According to TASK, CaCu2Ge2 [I4/mmm] (remark: not checked against measurements) has an A$_{FS}$ (sum of spin-up and spin-down) of 24.1 Å⁻², an average Fermi velocity of 9.56 ×10⁵ m/s and an electronic density of states at the Fermi energy, N(E$_{F}$) of 0.275 states/(eV atom).